Formula & Symmetry & Functional & Conduction-band density-of-states effective mass [m_0] & Effective density of states for electrons at T = 300 K [per cm³] & Energy offset of the next same-spin conduction band [eV] & Hole mass [m_0] & Hole DOS effective mass [m_0] & Effective valence band density of states (300 K) [per cm³] \\
\hline
O₂₄Pd₅Sr₁₅ & C2 & DFT (r2SCAN) & 7.4 & 5.1e+20 & 0.01 & 44 & 13 & 1.2e+21 \\